Computed values

crystal	space group	theory	Cs RMS displacement per axis at 298 K [angstrom]	Mg RMS displacement per axis at 298 K [angstrom]	Sb RMS displacement per axis at 298 K [angstrom]
cesium magnesium antimonide (CsMgSb)	P4/nmm	r2SCAN+rVV10	0.145	0.121	0.113